r²SCAN run on cadmium telluride CdTe, diffusion of interstitial indium, charge state +1 (remark: this method missed its lab check) finished: activation energy for 3D migration = 0.80 eV
RPA+ on HSE06's orbitals run on β-Ga2O3, diffusion of gallium-site germanium via gallium vacancies, charge state -2 (remark: this method missed its lab check) finished: E_mig for diffusion along [0 1 0] = 2.92 eV
HSE06 on a learned potential's paths run on bismuth oxide BiO2 (C2/c, #15), oxygen vacancy hopping, ion charge: -2, path: the easiest finished: migration barrier = 0.55 eV
r²SCAN run on aluminum arsenide AlAs, diffusion of interstitial sulfur, charge state 0 finished: activation energy for 3D migration = 0.85 eV
r²SCAN run on Si, diffusion of silicon-site bismuth via silicon vacancies, charge state +1 (remark: r2SCAN's barrier changed by -0.30 eV from the smaller supercell to the larger, so it may not be converged in the cell's size; In r2SCAN, at the lowest form, the triplet lies only +0.11 eV from the closed shell before it relaxes, and it has a path only in the smaller cell) finished: migration barrier for 3D diffusion = 1.71 eV
r²SCAN on a learned potential's paths run on titanium nickel germanide TiNiGe (Pnma, #62), diffusion of interstitial germanium, path: the easiest finished: migration barrier = 0.99 eV
r²SCAN run on CaF2 (Fm-3m), Sn migration by the interstitial mechanism, fluorite-type, charge 0 (remark: r2SCAN's barrier changed by -0.34 eV from the smaller supercell to the larger, so it may not be converged in the cell's size) finished: migration barrier for 3D diffusion = 1.02 eV
CCSD(T) embedded in RPA+ run on α-quartz SiO2, diffusion of interstitial boron, charge state -1 (remark: The r2SCAN search in the smaller supercell gave a path whose top lies 0.4 eV above this path's highest saddle in that same cell; this method missed its lab check) finished: activation energy for 3D migration = 2.49 eV